{"formula": "InIr2Nb2", "sg": "P4/mbm, #127", "xc": "PBEsol", "V/N [Å³/atom]": 17.2}
{"formula": "ScIrCoSn", "sg": "F-43m", "case": "(110) surface, 8.9 Å film", "xc": "PBEsol", "DOS near EF (about ±0.2 eV) [states/eV per atom]": 0.497, "near-EF spin polarization [%]": 22.69, "maximum site-projected spin moment [Bohr magnetons]": 0.679}
{"formula": "Au3TiZn2", "sg": "P4/mmm, #123", "xc": "r²SCAN+D3(BJ)-ATM", "magnetic moment per atom [μB/atom]": 0.17}
{"formula": "C4Hf2TaV", "sg": "R-3m, #166", "case": "(11-20) surface, 4.7 Å film", "xc": "r²SCAN+SOC", "DOS near EF (about ±0.2 eV) [states/eV per atom]": 0.458}
{"formula": "AlCr4Nb5", "sg": "P4/mmm, #123", "xc": "r2SCAN", "computed electronic band gap [eV]": 0.00}
{"formula": "SrRh2Sn2", "sg": "I4/mmm", "case": "(101) surface, 12.3 Å film", "xc": "MS-PBEl", "remark": "doubtful: it includes the strain energy of another functional's geometry", "specific surface energy [J/m²]": 1.17}
{"formula": "Cl5Fr2OTa", "sg": "I4mm, #107", "case": "(100) surface, 14.2 Å film", "xc": "HSE06", "CBM depth below vacuum [eV]": 3.48}
{"formula": "Ag3Ca4Ge", "sg": "R-3m, #166", "case": "neutral B(i) center, 32-atom cell", "xc": "HSE12s", "DOS near EF (about ±0.4 eV) [states/eV per atom]": 0.392}
{"formula": "Rh3W", "sg": "P63/mmc, #194", "case": "Pd(W) center, 1 in 6", "xc": "optPBE-vdW", "DOS near EF (about ±0.4 eV) [states/eV per atom]": 0.918}
{"formula": "CaPd6Y", "sg": "P-6m2, #187", "case": "neutral V(Y) center, 48-atom cell", "xc": "PBEsol", "DOS near EF (about ±0.4 eV) [states/eV per atom]": 0.837}
{"formula": "Ge2TaTi2Zr", "sg": "P4mm, #99", "case": "neutral V(Ti) center, 24-atom cell, from the pure elements", "xc": "PET-OMat-S (machine-learned potential)", "defect formation energy [eV]": 1.60}
{"formula": "chalcostibite copper antimony disulphide", "case": "As(Cu) center, 1 in 8", "xc": "revM11", "remark": "doubtful", "computed largest gap near EF [eV]": 4.004, "computed gap between the highest occupied and lowest unoccupied levels [eV]": 4.004, "expt.": "CuSbS2 (Pnma): band gap 1.5 eV (direct, p-type)"}
{"formula": "Ag2PdSn", "sg": "P-6m2, #187", "case": "Cd(Pd) center, 1 in 9", "xc": "PBEsol", "remark": "doubtful", "DOS near EF (about ±0.4 eV) [states/eV per atom]": 0.458}
{"formula": "Cu3Ni", "sg": "P4/mmm, #123", "case": "neutral V(Ni) center, 32-atom cell", "xc": "r2SCAN", "near-EF spin polarization [%]": -20.75, "total spin moment per cell [Bohr magnetons]": 1.583, "maximum site-projected spin moment [Bohr magnetons]": 0.522}
{"formula": "Co2SnU2", "sg": "P4/mbm, #127", "xc": "LDA", "computed electronic band gap [eV]": 0.00}
{"formula": "Mn2Ge", "sg": "P63/mmc", "xc": "PBEsol+DMFT", "largest lasting magnetic moment of any d shell in the paramagnetic regime [Bohr magnetons]": 3.236, "maximum short-time (τ = 0) d-shell moment [Bohr magnetons]": 3.459}